Calculated properties

Compound & System & Theory & Remark & Dissociation energy at 0 K [eV] \\
\hline
gas-phase dissociation FeCpCl⁺ → FeCp + Cl⁺ & - & ωB97M-V//ωB97X-D3(BJ) & not checked against measurements; a ground state's spin is unsure; spin-contaminated & 9.46 \\
CF₃CH₂ + OH⁺ product channel in the gas-phase dissociation of CF₃CH₂OH⁺ & parent molecule: 2,2,2-trifluoroethanol & ωB97M-V//ωB97X-D3(BJ) & not checked against measurements & 6.06 \\
MgCl⁻ + NCO dissociation channel of gas-phase MgCl(NCO)⁻ & - & ωB97M-V//ωB97X-D3(BJ) & not checked against measurements & 4.17 \\
gas-phase dissociation AlMe2(dmae)⁺ → AlMe(dmae)⁺ + CH3 & dmae: 2-dimethylaminoethoxo & ωB97M-V//ωB97X-D3(BJ) & not checked against measurements & 0.55 \\
the gas-phase dissociation FeH(CO)3⁺ → Fe(CO)3 + H⁺ & - & ωB97M-V//ωB97X-D3(BJ) & not checked against measurements; far from the other functionals & 8.66 \\
the gas-phase dissociation (CF3)2CHOH⁺ → CF3CHOH + CF3⁺ & parent molecule: hexafluoroisopropanol & ωB97M-V//ωB97X-D3(BJ) & not checked against measurements & 1.43 \\
P(SiH₃)₂ + SiH₃⁺ product channel in the gas-phase dissociation of P(SiH₃)₃⁺ & - & ωB97M-V//ωB97X-D3(BJ) & not checked against measurements & 2.92 \\
the gas-phase dissociation CuMe2⁻ → CuMe + CH3⁻ & - & ωB97M-V//ωB97X-D3(BJ) & not checked against measurements; the double hybrid and the other functionals disagree & 3.43 \\
InCl₃ + CO⁺ product channel in the gas-phase dissociation of InCl₃(CO)⁺ & - & ωB97M-V//ωB97X-D3(BJ) & not checked against measurements & 3.92 \\
the gas-phase dissociation nBuSH⁻ (in loosely held pieces) → CH2CH2SH⁻ (as loosely held pieces) + C2H5 & parent molecule: 1-butanethiol & ωB97M-V//ωB97X-D3(BJ) & not checked against measurements; the ion is at best metastable & 1.03 \\
gas-phase dissociation of the weakly bound complex C₂H₅Br⁻ into C₂H₅ and Br⁻ & parent molecule: bromoethane & ωB97M-V//ωB97X-D3(BJ) & not checked against measurements & 0.18 \\
gas-phase dissociation B(SiMe3)Cl2⁺ → B(SiMe3)Cl + Cl⁺ & - & ωB97M-V//ωB97X-D3(BJ) & not checked against measurements & 9.35 \\